Computed values

According to r2SCAN meta-GGA, H interstitial adjacent to the As-terminated GaAs(001)/Al₂O₃ interface (1.0 Å into the GaAs from interface 2, the lower As-terminated (001) face of GaAs against Al2O3, bonded to 1 As at charge +1, bonded to 1 As at charge -1, Fermi level at the VBM of GaAs, against H2 molecules) (remark: one site in one model; not checked against measurements) has an E_f (q = +1) of -0.37 eV, an E_f (q = 0) of 0.37 eV and an E_f (q = -1) of 0.78 eV.
At the r2SCAN meta-GGA level, V_O in amorphous In-Ga-Sn-O (In:Ga:Sn = 4:1:1 at. ratio) (averaged across sites, EF at the CBM, relative to half the O₂ energy) (remark: a learned potential made the glass; not checked against measurements) shows an E_f (q = +2) of 2.21 eV.
At the RPBE//rev-vdW-DF2 level, SiH3SiHSiH3 adsorbed on Ru/Si-terminated CsCl-type RuSi(110) precovered with 2.1 tmm per nm² (0.97 nm² cell, tmm: trimethylenemethane) (remark: the same calculation in rev-vdW-DF2 missed its lab check on clean surfaces; the surface itself rearranges; a bond is so stretched that an adsorbate may be little more than its pieces; the layer rearranges into a higher form than its reference, and a lower one may exist) shows a formation energy relative to SiH₄(g) and H₂(g) of -0.83 eV.
At the RPBE//rev-vdW-DF2 level, Al(N(CH3)2)(EtCp) adsorbed on Al/Ru-terminated RuAl(110) (remark: the same calculation in rev-vdW-DF2 missed its lab check; an adsorbate's ring lies on the surface, and has nearly left its metal; some starts fell apart, so it may be short-lived) shows a formation energy w.r.t. Al(s) + CH₄(g) + NH₃(g) + H₂(g) of 9.32 eV.
According to r2SCAN+rVV10//rev-vdW-DF2, CH₂OH adsorbed on Ru(101̄5) precovered with 2.2 tmm per nm² (1.35 nm² cell, tmm: trimethylenemethane) (remark: the same calculation in rev-vdW-DF2 missed its lab check on clean surfaces; the layer rearranges into a lower form than its reference; the search may have missed a lower arrangement of the layer) has a ΔEf (vs. CH₄(g), H₂O(g), H₂(g)) of 0.76 eV and a ΔΔE_ads vs. clean surface (positive = weaker binding) of 0.45 eV.
At the RPBE//rev-vdW-DF2 level, SiH₃SiHSiH₃/Si-terminated Mo₃Si(110) with an I precoverage of 5.9 nm⁻² (supercell area of 1.35 nm²) (remark: the same calculation in rev-vdW-DF2 missed its lab check on clean surfaces; an adsorbate has partly split) shows a formation energy relative to SiH₄(g) and H₂(g) of 2.19 eV and a ΔΔE_ads vs. clean surface (positive = weaker binding) of 3.27 eV.
At the HISS level, an extra hydrogen atom in an interstitial position near the boundary between SiO₂ (amorphous) and MoS₂ (monolayer) (0.4 Å into the monolayer MoS2 from interface 2, bonded to 1 O at charge +1, bonded to 1 S at charge -1, Fermi level at the VBM of monolayer MoS2, against H2 molecules) (remark: one site in one model; not converged with the cell's size; not checked against measurements) shows an E_f (q = -1) of 3.32 eV.
At the r2SCAN+rVV10//rev-vdW-DF2 level, H adsorbed on the Rh(211) surface with 2.2 preadsorbed EtCp ligands per nm² (supercell area of 1.78 nm²) (remark: the same calculation in rev-vdW-DF2 missed its lab check on clean surfaces; the search may have missed a lower arrangement of the layer; the slab's lower magnetic state isn't used) shows a formation energy referenced to gas-phase H₂ of -0.60 eV.